SbAsS3 [Pnma], Cd on As's site
functional: the study of a defect (r2SCAN+rVV10, against HSE06's band edges)
defect formation energy (DFE) with E_F at the center of the band gap, under defect-favoring growth conditions: -0.29 eV

ErNi4In [F-43m]
functional: r2SCAN
modulus of rigidity: 63 GPa
Young's modulus (Y): 165 GPa

(131) CaMg₅O₆ surface [C2/m, monoclinic]
functional: G0W0@r2SCAN, with the vacuum from r2SCAN
electron affinity χ of the lowest-energy surface from G_0W_0: -0.82 eV
ionisation energy of the most stable surface (G₀W₀): 6.78 eV

LaRh₃B [Pm3̄m, cubic]
functional: r2SCAN
remark: the magnetic order is undecided
largest local moment: 0.20 Bohr magnetons
net magnetization: 0.08 T
unsigned degree of spin polarisation at E_F: 30 %
energetic preference for ferromagnetism over the lowest-lying alternative ordering: 2 meV per magnetic atom

CsCl-type LaIn [Pm-3m]
functional: PBEsol
mean atomic volume: 29.5 A^3/atom

Hg₇AuIn₃₂Se₂₄ [P1, triclinic]
functional: r2SCAN+rVV10
mean atomic volume: 28.2 A^3/atom

Zn₂Ge₂SbAs₃ [C2, monoclinic]
functional: r2SCAN+rVV10
enthalpy of formation: -0.15 eV per atom

(111̄) CuSn₂Sb₃ surface [Cc, monoclinic]
functional: the study of adsorption in HSE06 (starting from r2SCAN's structures)
remark: at this coverage
ΔE_H* (HSE06): -0.01 eV